Calculated properties

DFT-PBEsol run on In₂GaAlS₆ [Cm], +2% isotropic strain within the (010) plane finished: harmonic average of the effective mass of holes over crystal directions = 0.712 m₀, strain energy = 3.459 meV atom⁻¹, mean in-plane stress σ∥ (positive = tensile) = 1.419 GPa
rev-vdW-DF2 run on Sn₄SSe₃ [Pm], +2% [001] uniaxial strain finished: strain energy = 1.484 meV atom⁻¹, uniaxial stress σ (positive in tension) = 0.884 GPa
DFT-HSE06 run on CdHgTe₂ [P3m1], 1 GPa finished: calculated bandgap energy = 0.52 eV
PBE+D3 run on willemite-II Si₃N₄ finished: ⟨ε∞⟩ = 4.692; vs experiment: Si3N4 (phase not stated): electronic permittivity = 4
DFT-PBE run on AuSbTe2 [R3m], -1.5% biaxial strain in the (0001) plane, other dimensions held (remark: doubtful) finished: strain energy = 4.628 meV atom⁻¹
DFT-r2SCAN run on InGaO₃ [R3̄] finished: CBM effective mass = 0.21 m₀
DFT-r2SCAN run on LiCdSn [P63/mmc], on the lattice of LiAuSn finished: calculated bandgap energy = 0.00 eV
DFT-PBEsol run on NiO [R-3m], +2.4% biaxial strain in the (11-20) plane, other dimensions held finished: mean distance to the closest neighbouring atom = 2.085 Å, shortest Ni nearest-neighbour distance = 2.085 Å, longest Ni–neighbour distance in the first coordination sphere = 2.109 Å
DFT (LDA) run on Zn₅HgS₆ [P3m1], same cell size and shape as Cd₅HgS₆ finished: CBM effective mass = 0.07 m₀
DFT-PBEsol run on CdZn₂S₂Se [Imm2], same cell size and shape as MgZn₂S₂Se finished: mean distance to the closest neighbouring atom = 2.353 Å, average Cd-site bond length (4 nearest neighbors) = 2.544 Å
vdW-DF-C09 run on CdSiAsCl [P3m1] finished: atomic volume = 25.2 Å^3/atom
PW91 run on Tl₄V₂O₇ [P3̄m1], +2% [11̄00] uniaxial strain (remark: doubtful) finished: CBM effective mass = 1.27 m₀